Calculated properties

Compound & Space group & Case & Method & Remark & Average electron effective mass [m_0] & measured \\
\hline
Zn4S2SeTe & P3m1 & - & r²SCAN & - & 0.17 & - \\
AgIn$_{2}$NaS$_{4}$ & I$\bar{4}$2m & - & LDA & - & 0.16 & - \\
SeTe$_{4}$Zn$_{5}$ & Cm & +3% uniaxial strain along [001] & LDA & - & 0.08 & - \\
ScGa2AlN4 & Pm & +6.75% shear strain between [100] and [010] & r²SCAN & - & 0.28 & - \\
In6WO12 & R-3 & +3.6% shear strain between [1-100] and [0001] & mBJ & doubtful: the k-points may have missed a band edge, or a crossing of bands & 4.60 & - \\
NiO$_{4}$PbRb$_{2}$ & P2/m & - & r²SCAN & - & 0.42 & - \\
Na$_{2}$PtS$_{2}$ & Immm & -0.8% uniaxial strain along [010] & PBEsol & doubtful & 0.39 & - \\
cadmium sulfide & R3m & at 3 GPa & r²SCAN & - & 0.16 & CdS (P63mc) at ambient pressure: electron mass = 0.2 m_e (at Γ) \\
Bi4SSeTe4 & Cm & - & HSE06+D3(BJ) & - & 0.16 & - \\
Hf$_{3}$O$_{18}$Y$_{4}$Zr$_{3}$ & Cm & at 2.5 GPa & r²SCAN & doubtful & 0.96 & - \\
HS$_{2}$V & R3m & +3% uniaxial strain along [1-100], other dimensions held & r2SCAN-L & doubtful & 1.71 & - \\
HgNa$_{2}$S$_{3}$SeSi & Cm & - & LDA & - & 0.21 & - \\